crystal	symmetry	system	functional	remark	result
Al3Sc	Pm-3m	Br at a vacancy trap on the Sc sublattice, Br coordinated by 12 Al	DFT (r2SCAN)	not checked against measurements	binding energy of interstitial Br to the vacancy (positive if they attract, without zero-point energy) 2.38 eV; binding energy of interstitial Br to the vacancy (positive if they attract, with zero-point energy) 2.37 eV
TiSi2	Cmcm	Br at a vacancy trap on the Ti sublattice, Br coordinated by 8 Si	PBEsol on rescaled r2SCAN geometries	not checked against measurements; the lowest interstitial has a host atom off its site, which may take a high barrier to reach	binding energy of interstitial Br to the vacancy (positive if they attract, without zero-point energy) 3.54 eV; binding energy of interstitial Br to the vacancy (positive if they attract, with zero-point energy from r2SCAN) 3.54 eV